Simulation summary

r2SCAN+rVV10 gives Zn11InTe8Se4 in P1, triclinic a magnetic moment per atom of 0.00 μB per atom. r2SCAN+rVV10 predicts that Tl4SrTeSe2 in I4/mcm has an incompressibility of 33 GPa. r2SCAN predicts that Ni2CuZn2Ga in P4/mmm, tetragonal has a computed VBM–CBM gap of 0.00 eV. band alignment in G0W0 (on r2SCAN's bands) gives Li2SnTeO6 (110) in Pnn2, orthorhombic (remark: from the mean of two faces 0.4 eV apart) an E_vac − E_VBM at the G0W0 level of 8.63 eV and a depth of the G0W0 quasiparticle conduction band edge below the vacuum level of 3.51 eV. r2SCAN+rVV10 predicts that NaIn5Se8 in F-43m, cubic has a magnetic moment per atom of 0.00 μB per atom. r2SCAN+U+rVV10 gives Ni(NO3)2 (110) in Pa-3, cubic a surface energy σ of 0.52 J m-2. r2SCAN predicts that ThPdIn (11-21) in P-62m, hexagonal has a surface energy σ of 1.21 J m-2. r2SCAN+U predicts that K2FeGeSi2O9 in P-1, triclinic has a V/N of 12.8 Å³/atom. r2SCAN+DMFT at 1200 K with a fixed double counting gives Hf2MnCo3 in R-3m, rhombohedral (double counting: fixed, kelvin: 1200) a relative DMFT spectral weight of the magnetic ions at the poorer gap edge (taken as 0 for no gap or a gap set by a wide band) of 0.00 %. RPBE predicts that the (10-11) surface of Eu2Co17 in R-3m has a RPBE molecular adsorption energy of N2 of -0.60 eV. the study of doping limits (r2SCAN, against HSE06's band edges) gives SrNb2O4 in Pmm2, orthorhombic an n-type doping limit below the CBM of 0.41 eV and a p-type doping limit above the VBM of -1.47 eV. PBE0 predicts that Ca18Mg5PtO24 in P-1 has a ρ of 3.83 g/cc. r2SCAN predicts that CrB-type HfNi has a V/N of 16.0 Å³/atom. r2SCAN predicts that Sc5Hf6N12 in P-3m1 has a modulus of elasticity in shear of 127 GPa and an elastic modulus of 316 GPa. r2SCAN gives the (110) surface of Cs3BiO3 in P213 a surface energy σ of 0.23 J m-2. r2SCAN+U gives Cr7IrTa8O32 in P-1, triclinic (remark: the magnetic order is undecided) a largest local moment of 2.45 μ_B, a magnetisation μ_0M of 0.07 T and an energy of the lowest non-ferromagnetic order relative to the ferromagnetic state of -4 meV per magnetic atom. r2SCAN predicts that Lu5Y6AgO18 in Cm, monoclinic has a magnetic moment per atom of 0.00 μB per atom. r2SCAN+rVV10 predicts that RbCd2AlTe4 in I-42m, tetragonal has a modulus of elasticity in shear of 8 GPa and an elastic modulus of 23 GPa. r2SCAN gives HgZn3Te4 in I-42m, tetragonal an incompressibility of 47 GPa. RPBE gives the (0001) surface of hexagonal Mn5Si3 in P63/mcm (remark: on (0001), next to Mn) a DFT-RPBE energy of side-by-side NH3 dissociation products of -0.33 eV. r2SCAN+rVV10 predicts that GaAs has an elongation of the equilibrium crystal shape of 1, an equilibrium morphology flatness of 1, a proportion of the equilibrium particle surface occupied by the dominant facet type of 94 %, a weighted surface energy of the Wulff shape of 0.87 J m-2, an energy of formation of a 5 nm nanocrystal of -0.281 eV per atom and a Wulff crystal sphericity of 0.92. In the lab, it shows a surface energy of 0.76 J/m² (single crystal, (110) face, double cantilever beam). r2SCAN+U+rVV10 gives Cu9O8(O2) in P-1, triclinic a computed VBM–CBM gap of 1.21 eV. r2SCAN predicts that CaNi4In in F-43m, cubic has a modulus of elasticity in shear of 56 GPa and an elastic modulus of 147 GPa. r2SCAN predicts that SrO2 in I41/acd, tetragonal has a ρ of 4.65 g/cc, an energy above the lowest-energy combination of other phases of 71 meV atom⁻¹ and a cohesion energy of 4.52 eV per atom. Measurements on SrO2 (tetragonal, I4/mmm) find a density of 4.71 g/cm³ (X-ray density). r2SCAN gives Ti3Re2AuHg in Cmmm, orthorhombic a ΔH_f of -0.41 eV per atom. r2SCAN predicts that Sc6GeC2Se3 in C2/m, monoclinic has a computed VBM–CBM gap of 0.00 eV. r2SCAN predicts that TaWB2 (111) in Amm2, orthorhombic (remark: on the TaB side of (111), next to B, Ta and W) has a dissociation barrier of adsorbed N2 (r2SCAN) of 0.84 eV and a dissociative chemisorption energy of N2 with fragments on neighbouring sites at the r²SCAN level of -0.38 eV. r2SCAN predicts that the (100) surface of PdCu3Zn2 in C2 has a vacuum work function of 4.77 eV. r2SCAN predicts that Li3Au5 in Cmmm, orthorhombic has an incompressibility of 87 GPa. PBEsol predicts that Zr3Ta6C7 in P-31m, trigonal has a ΔH_f of -0.77 eV per atom. r2SCAN gives Gd2O3 in R-3m, rhombohedral a ρ of 8.45 g/cc and a cohesion energy of 6.93 eV per atom. Experimentally, Gd2O3 (cubic, Ia-3) has a density of 7.65 g/cm³ (theoretical density). r2SCAN+U predicts that FeAsO4 in P3121, trigonal has a modulus of elasticity in shear of 15 GPa and an elastic modulus of 37 GPa.